r2SCAN gives Ga7RhCa2 [P-4m2] a states at the Fermi level per eV per atom of its element (Ca 3d) of 0.27, a states at the Fermi level per eV per atom of its element (Rh 4d) of 0.77, a states at the Fermi level per eV per atom of its element (Ga 4s) of 0.047 and a states at the Fermi level per eV per atom of its element (Ga 4p) of 0.26.
r2SCAN gives PtIrLa2 [Amm2] a states at the Fermi level per eV per atom of its element (La 5d) of 0.56, a states at the Fermi level per eV per atom of its element (La 4f) of 0.055, a states at the Fermi level per eV per atom of its element (Ir 5d) of 0.18 and a states at the Fermi level per eV per atom of its element (Pt 5d) of 0.081.
r2SCAN predicts that Ga3PtCa4 [Pmm2] has a states at the Fermi level per eV per atom of its element (Ca 3d) of 0.36, a states at the Fermi level per eV per atom of its element (Pt 5d) of 0.19, a states at the Fermi level per eV per atom of its element (Ga 4s) of 0.029 and a states at the Fermi level per eV per atom of its element (Ga 4p) of 0.70.
r2SCAN+rVV10 predicts that PaHIBr [R3m] has a states at the Fermi level per eV per atom of its element (Pa 6d) of 0.061, a states at the Fermi level per eV per atom of its element (Pa 5f) of 0.15, a states at the Fermi level per eV per atom of its element (H 1s) of 0.001, a states at the Fermi level per eV per atom of its element (I 5p) of 0.002 and a states at the Fermi level per eV per atom of its element (Br 4p) of 0.001.
r2SCAN gives Mn2S3 [P-31c] a states at the Fermi level per eV per atom of its element (Mn 3d) of 0.47 and a states at the Fermi level per eV per atom of its element (S 3p) of 0.34.
r2SCAN predicts that ZnZrSc2 [Imm2] has a states at the Fermi level per eV per atom of its element (Sc 3d) of 0.92, a states at the Fermi level per eV per atom of its element (Zr 4d) of 1.34 and a states at the Fermi level per eV per atom of its element (Zn 3d) of 0.020.
r2SCAN gives TiNb5Co6 [Immm] a states at the Fermi level per eV per atom of its element (Ti 3d) of 0.74, a states at the Fermi level per eV per atom of its element (Nb 4d) of 0.57 and a states at the Fermi level per eV per atom of its element (Co 3d) of 0.19.
r2SCAN+rVV10 predicts that InMgAs [R-3m] has a states at the Fermi level per eV per atom of its element (In 5s) of 0.099, a states at the Fermi level per eV per atom of its element (In 5p) of 0.21, a states at the Fermi level per eV per atom of its element (As 4s) of 0.011 and a states at the Fermi level per eV per atom of its element (As 4p) of 0.14.